First-principles data

HfO2 [P4_2/nmc], Al dopant on a Hf site (Al(Hf)) by DFT-HSE06 -> off-center displacement of Al (charge state +1) 0.30 angstrom
amorphous In-Zn mixed oxide with a molar In-to-Zn ratio of 1:5, Zn atom (bonded to 5 O; to 4 O without the defect; 3.68 Å from the defect) at an O vacancy (charge +2; the missing O was bonded to 1 In and 3 Zn; nearest metals Zn at 2.4 Å, Zn at 2.5 Å, Zn at 2.7 Å, Zn at 3.1 Å and In at 3.1 Å) by DFT-r2SCAN (remark: such values missed their lab check; a learned potential made the glass; includes a lasting rearrangement of the glass) -> ⁶⁷Zn C_Q -28.2 MHz, EFG tensor asymmetry 0.38
a-Al2O3-coated a-SiO2, O atom (bonded to 1 Si at 1.68 Å and 2 Al at 1.89 to 1.91 Å; 2.6 Å from the defect's centre; 0.2 Å into the amorphous SiO2 from the interface) at an O vacancy with added H (charge +1; 1.1 Å into the amorphous Al2O3 from the interface) in a stack by r²SCAN ΔSCF on HSE06 geometries (remark: atoms' shifts narrowly missed their lab check; one small model of the interface) -> defect-induced shift in the O 1s binding energy of the same atom 1.00 eV
am-Ga2O3, O atom (neighbours Ga at 1.78 Å (which has 4 O), Ga at 1.83 Å (5 O)), defect-free, quenched sample 7, 1 eV broadening, energy scale calibrated to ZnO's measured peak by LAK with a full core hole on r²SCAN geometries (remark: not checked against measurements; a learned potential made the glass) -> O K-edge XAS peak cross-section (1st of 3 peaks) 1.17 Mb, absolute height of the 2nd of 3 peaks in the oxygen K-edge absorption spectrum 0.85 Mb, photoabsorption cross-section σ at the 3rd of 3 O K-edge peaks 0.59 Mb
cubic Sc2O3 [Ia-3], F–F complex (F(O)–F(O)), charge 0, atom: Sc with 4 O at 2.06 to 2.19 Å and 2 F at 2.06 to 2.66 Å, 2.0 Å from the defect by HSE06 ΔSCF on r²SCAN geometries (remark: such values missed their lab check, which had only other elements) -> Sc 2p BE shift referenced to the same crystallographic site in the pristine host -1.44 eV, Sc 2p core-level binding energy shift relative to the average over Sc sites in the perfect crystal -1.47 eV
F⁻ attack on an Y(OH)F(H2O)-OY(OH)2(H2O) cluster representing Y2O3 with Y–O bond rupture in aqueous medium, 3 further explicit waters, etchant at 1 mol/L, a path on which the metal first binds the new group by ωB97M-V/C-PCM//B3LYP-D4 (remark: this method missed its lab check; in ωB97M-V/SMD it lies below a neighboring minimum, so is no barrier from that side; includes the metal's uptake of water; the metal may hold too few waters; forms with a further bridge, which can be much lower, were left out) -> ΔG‡ of the second TS (Y–O scission with H transfer, 25 °C) measured from the separated reactants -132.0 kJ/mol
2H-MoSe2 (P63/mmc) with Br on 1% of the Se sites (3.2×10²⁰ cm⁻³), bulk layered crystal, periodic array of neutral dopants, at the undoped r2SCAN+rVV10 lattice, no spin-orbit coupling by r²SCAN on r²SCAN+rVV10 geometries (remark: not checked against measurements) -> energy of the conduction valley at 0.25 of the way from K to H relative to the band edge in the undoped host 0.179 eV, doped-minus-undoped energy of the conduction valley at 0.25 of the way from K to H relative to the conduction band edge 0.066 eV, energy of the K valence-band valley below the valence-band maximum in the undoped host 0.323 eV, doped-minus-undoped depth of the valence valley at K below the valence band edge -0.007 eV
polar orthorhombic (space group No. 29) Hf0.5Zr0.5O2 with Si on 6.25% of cation sites and uncompensated V_O on 1.56% of the O sublattice, stress-free, one quasi-random Hf15Zr15Si2O63 cell, uniform polarization reversal through the tetragonal structure by DFT-r2SCAN (remark: not checked against measurements; the tetragonal structure is distorted) -> ΔE between final and initial polarization states, E_final − E_initial, with dopants kept on their original sites 32.8 meV per formula unit, half the switched polarization along c 40.9 μC/cm2
CCO on Al/Ru-terminated RuAl(110) by rev-vdW-DF2 (remark: this method missed its lab check) -> formation energy E_f with respect to gaseous CH4, H2O and H2 2.87 eV
GeS2 in non-crystalline form, one Cl2 molecule, at one cell's bottleneck, in a ring of 9 Ge and 9 S atoms, centred 2.16 Å from the nearest atom of the undisturbed glass, closest contact Cl to S 3.08 Å by transition-state theory on r²SCAN+rVV10 (remark: not checked against measurements; a learned potential made the glass; may hold only below about 10^3 Pa; for the intact gas, which may also react with the glass; one of the path's saddles is unconfirmed, so the barrier may be too low; uncertain by an order of magnitude or more; a real film may be far more permeable) -> log10 of that cell's dilute-gas permeability in mol/(m s Pa) at 25 °C -19.9
antipolar orthorhombic Pbca Hf0.5Zr0.5O2 with a gallium cation fraction of 12.5% and a compensating oxygen-vacancy concentration of 3.12% of O sites, clamped to the polar phase's (001) plane at 0% biaxial strain, in its own lowest orientation, one quasi-random Hf14Zr14Ga4O62 cell by r²SCAN+rVV10 -> average Bader charge of Ga 2.01 e, average Bader charge of Hf 2.72 e, average Bader charge of Zr 2.69 e, average Bader charge of O -1.35 e
amorphous In-Ga oxide (In:Ga = 1:2), Ga atom (bonded to 4 O; 2.63 Å from the defect) at an O vacancy (charge 0; the missing O was bonded to 3 Ga; nearest metals Ga at 1.5 Å, Ga at 1.6 Å, Ga at 2.6 Å, In at 3.1 Å and Ga at 3.4 Å) by DFT-r2SCAN (remark: not checked against measurements; a learned potential made the glass; with the core hole its sign may differ) -> Ga 1s XPS binding energy shift (initial-state approximation) referenced to the mean of all Ga sites in the defect-free film 0.01 eV, change in the atom's initial-state Ga 1s binding energy on introducing the defect -0.18 eV
α-cristobalite SiO2(101) with 4.9 single silanols per nm², surface O atom (bonded to Si, and to Sb of the adsorbate; 0.4 Å below the adsorbate-free surface's top heavy atom) beside the adsorbed product of the step O-Sb(OEt)2* + H → O-Sb(OEt)(OCHMe)* + H2 (earlier: Sb(OEt)3 binds at O-H and loses OEt as EtOH), coverage 0.61 per nm² by r²SCAN ΔSCF on r²SCAN+rVV10 geometries (remark: its lab check passed, but had no case like this; the product may have lower forms) -> O 1s BE shift from the substrate line (initial-state part only) -0.30 eV
Sr/Zr co-substituted wurtzite GaN with cation-site fractions of 12.5% Sr and 12.5% Zr, stress-free, one quasi-random Ga36Sr6Zr6N48 cell, lowest unconstrained path found for polarization reversal in 48 formula units by DFT-r2SCAN (remark: not checked against measurements) -> energy barrier for polarization reversal 65.2 meV per formula unit
interstitially incorporated Ni in amorphous Ta2O5, charge 0, mean over cells' lowest sites by DFT-r2SCAN (remark: not checked against measurements; a learned potential made the glass) -> solution energy referenced to bulk Ni 1.49 eV, dissolution energy with respect to a free Ni atom -3.10 eV
dissociation of adsorbed SiH2I2 into SiHI2* and H* on Ni-terminated δ-Ni2Si(100) (lattice parameters b < a < c) bearing 5.7 Cl atoms per nm², 1.05 nm² cell by RPBE//rev-vdW-DF2 (remark: not checked against measurements; an adsorbed state may be short-lived; it may split as it lands) -> ΔE_rxn (species adsorbed separately) -0.58 eV
HfO2 on Ge(001), added F atom (bonded to 1 Ge at 1.82 Å and 1 Hf at 2.43 Å with an angle of 156°; 0.7 Å into the amorphous HfO2 from the interface) at a Ge dangling bond (backed by three Ge) with added F (charge 0; at the interface) in a stack by r²SCAN ΔSCF on HSE06 geometries (remark: atoms' shifts narrowly missed their lab check; one small model of the interface) -> F 1s peak position in binding energy (zero at the Ge VBM, one-point experimental calibration) 684.96 eV
MnCl2 surface with (10-14) orientation, reaction Mn(NMe3)* + NMe3(g) → Mn(NMe3)2* at a top Mn atom (originally bonded to 5 Cl), 1.58 nm² cell by r²SCAN+rVV10 (remark: not checked against measurements; a state may be metastable) -> ΔE of ligand uptake -0.38 eV
single ruthenium adatom supported on monolayer HfSe2 in the 1T phase by DFT-PBEsol (remark: the same calculation in r2SCAN+rVV10 missed its lab check on metal adatoms) -> E_ads (vs. isolated atom, negative = bound) -5.517 eV
8.2 Cl atoms nm⁻² on initially bare CoSi2(111) ending in a Si-Co-Si trilayer, reaction Cl(g) → Cl(surface), 1.10 nm² cell by rev-vdW-DF2//r²SCAN+rVV10 (remark: not checked against measurements) -> mean ΔE_rxn from zero up to this coverage -3.50 eV
theta-Al2O3, Si dopant on an Al site (Si(Al)), charge 0, spin 1/2, on the Al site with 4 O at a mean 1.77 Å, about C1 symmetry, nucleus: Al with 4 O at 1.77 to 1.83 Å, 2.56 Å from the atom with the most spin by DFT-HSE06 (remark: this charge is never the stable one; the isotropic part lacks core polarization) -> isotropic ²⁷Al HFCC 144 MHz, axial part b of the aluminum-27 hyperfine interaction (A∥ = A_iso + 2b) 15.2 MHz
bare (110)-oriented Mo, band of the Ti-Cl stretch of Cl bonded to Mo and Ti (one mode per cell) at the reacting site before the step TiCl3* → TiCl2* + Cl* (earlier: TiCl4 dissociates at its bond to Cl), 1.1 nm² cell by DFT-PBEsol (remark: such values missed their lab check in r2SCAN+rVV10) -> harmonic frequency 357 cm⁻¹
the reaction CH3CHCHC* → CH2CHCHC* + H* on Si/Ti-terminated C54-TiSi2(131) (axes a < b < c) by r²SCAN+rVV10//rev-vdW-DF2 (remark: the same calculation in rev-vdW-DF2 missed its lab check) -> ETS − EIS, with the adsorbed reactant as initial state 0.68 eV
gaseous GeH(NH2)2, name: diamidohydridogermanium by binary-encounter-Bethe (BEB) theory on G0W0 levels//ωB97X-D3(BJ) (remark: not checked against measurements) -> electron ionization (EI) cross-section peak energy 68 eV